Computed values

With r2SCAN, we obtain for wz-GaN:Ca,Si with 12.5% Ca and 12.5% Si as percentages of all cation sites (zero stress, one Ga36Ca6Si6N48 special quasirandom structure (SQS), single-domain) (remark: the same calculation in r2SCAN+rVV10 missed its lab check) a d33 of 3.6 pm/V, a d31 of -1.6 pm/V, a d15 of -3.7 pm/V and a d33,f piezo coefficient of a clamped thin film (c-axis direction) of 2.51 pm/V.

With r2SCAN on r2SCAN+rVV10 geometries, we obtain for an O atom (bonded to C and Pt; one of 4 alike) of gaseous bis(acetylacetonato)platinum (Pt(acac)2) (gas phase, single molecule) a Bader effective charge of oxygen in the ground state of -1.09 e and a q_Bader(O) with the core hole (hole charge included) of -0.68 e.

Calculations on a single Rh atom adsorbed on Ir(111) with r2SCAN+rVV10 (remark: this method missed its lab check on barriers) yield an E_a for hopping along the fast-diffusion direction of 0.222 eV.

Calculations on the aqueous cleavage of the Si-C bond of Si(OH)2F-CH2SiH3 (a cluster model of SiC or SiCO) by HF (3 further explicit waters, etchant at 1 mol/L, direct path with no adduct) with ωB97M-V/C-PCM//B3LYP-D4 (remark: this method missed its lab check) yield a Gibbs energy change ΔG for forming the prereaction complex from the separated reactants at 25 °C of 22.3 kJ/mol, a Gibbs energy of the transition state relative to the separated reactants (Si-F forms, Si-C breaks and 3 H transfers, 25 °C) of 162.7 kJ/mol and a relative free energy of the product complex (PC) at 25 °C, with the sum of the isolated reactants set to zero of -71.6 kJ/mol.

Calculations on a single Cl atom adsorbed on clean orthorhombic NiSi(010) (Pnma axes, b shortest) with r2SCAN+rVV10 (remark: not checked against measurements; probably depends on the cell's size; the thin slab distorts; the surface is metastable, as it has a lower form) yield an adsorption energy relative to the free atom (negative = bound) of -3.874 eV.

Calculations on the transition state in the aqueous cleavage of the Sn-O bond of Sn(OH)3-OSn(OH)3 (a cluster model of SnO2) by acid hydrolysis with H3O⁺ (4 further explicit waters, etchant at 1 mol/L, hydrolysis; at this point: Sn-O breaks) with B3LYP-D4/C-PCM yield a Sn–O distance to the leaving group of 2.989 Å and a magnitude of the imaginary vibrational frequency of 81 cm^-1.

Calculations on Re_W in W (space group Im-3m) with r2SCAN yield a point-defect relaxation volume from a 216-site supercell calculation of -1.1 Å3, a shortest defect–W distance of 2.74 Å and a net atomic charge of the Re defect atom from Bader analysis of -0.72 e.

With optB88-vdW//rev-vdW-DF2, we obtain for Si2Cl6 adsorbed on Si-terminated IrSi(011) (axes b < a < c) (remark: the same calculation in rev-vdW-DF2 missed its lab check) a surface binding energy of the adsorbate, E_b (negative if bound) of -0.72 eV and a formation energy w.r.t. HCl(g) + SiH4(g) + H2(g) of -5.63 eV.

Calculations on Hf(NO3)4 adsorbed on amorphous SiO2 surface bearing 4.1 OH groups per nm² (supercell area of 1.45 nm²) with HSE06-D3(BJ)//r2SCAN+rVV10 (remark: not checked against measurements; one patch of a glass that a learned potential made; the slab has a lower form) yield a ΔE_ads for the molecularly adsorbed state (negative = stable) of -1.44 eV.

With HSE06, we obtain for Cl on C's site in 4H-SiC (space group P63mc) (4H polytype, charge +2, spin 1/2, on the hexagonal site of C, about Cs symmetry, nucleus: Si with 4 C at 1.89 to 1.91 Å and 1 Si at 2.63 Å, 2.63 Å from the atom with the most spin) (remark: rough, as it's sensitive to the k-mesh; the isotropic part lacks core polarization) a Si-29 contact hyperfine constant of -1.48 MHz and a ²⁹Si dipolar hyperfine coupling T (A∥ = a_iso + 2T) of -1.25 MHz.

Calculations on an isolated pair of neutral Cr and Rb atoms (lowest electronic state found, classical scattering by the repulsive part of the potential, by centre-of-mass energy) with scalar-relativistic MP2 (remark: not checked against measurements; less sure, as one determinant describes the pair poorly) yield a diffusion cross section at 100 eV of 3.99 Å², a diffusion cross section at 300 eV of 2.44 Å², a diffusion cross section at 1000 eV of 1.29 Å² and a diffusion cross section at 3000 eV of 0.639 Å².

With ωB97X-D3(BJ), we obtain for gaseous WH2F2 (name: difluorodihydridotungsten) (remark: a ground state's spin is unsure) a W partial atomic charge (Hirshfeld) of 0.62 e, a q_Hirshfeld per H atom of -0.10 e, a q_Hirshfeld per F atom of -0.21 e, a W Hirshfeld spin population of 1.77, a Hirshfeld spin population ρ_spin of each H of 0.03 and a Hirshfeld spin population ρ_spin of each F of 0.09.

Calculations on interstitial C near the interface of SiO2 on 4H-SiC(11-20) (0.9 Å into the amorphous SiO2 from interface 1, bonded to 1 C + 2 Si at charge +2, bonded to 1 C + 2 Si at charge -2) with HSE06 (remark: one site in one model; includes a wider rearrangement of the stack; the defect moves or rebonds away from this site; not converged with the cell's size; this method missed its lab check) yield a trap energy E_T − E_V for the -1/-2 transition, with E_V of 4H-SiC of 2.89 eV, an energy of the 4H-SiC CBM above the -1/-2 transition level of 0.25 eV, a defect level (-1/-2) above E_V of a-SiO2 of 5.28 eV and a conduction band minimum of amorphous SiO2 minus the (-1/-2) charge transition level of 2.20 eV.

Calculations on Si on Ti sites of the (011) twin boundary in the C54 polymorph of TiSi2 (3.53 solute atoms per nm², with a the shortest axis and c the longest) with r2SCAN + Landauer transport (remark: this method missed its lab check on pure metals' clean boundaries; may not be converged) yield a solute-induced increase in specific grain boundary resistance of 0.822 fΩ m², a specific resistance of 1.65 fΩ m², a mean electron reflectance of 50.2 % and a Landauer conductance per unit cross-sectional area of 0.3044 ×10¹⁵ S/m².

With r2SCAN+rVV10, we obtain for a lone platinum (Pt) atom on free-standing pristine monolayer h-BN, lattice stretched 2% in both in-plane directions (at the top of the penetration barrier) a perpendicular distance from the mid-plane of the sheet of 0.31 Å, an atoms-in-molecules (AIM) charge on Pt of -0.27 e, a local magnetic moment on the Pt atom from Hirshfeld partitioning of 0.00 μB, a spin moment of the whole cell (N↑ − N↓) of 0 μB, a distance of closest approach between Pt and B atoms of 1.92 Å and a distance of closest approach between Pt and N atoms of 1.97 Å.

Calculations on the (Al_Si + v_Si) complex in diamond cubic Si (charge -2, spin 1/2, about C2h symmetry, nucleus: Si with 4 Si at 2.36 to 2.39 Å, 4.02 Å from the atom with the most spin, mean of 4 alike) with DD-PBE0 on HSE06 geometries yield a spin density integrated over the atom's Voronoi cell of 0.009 electrons.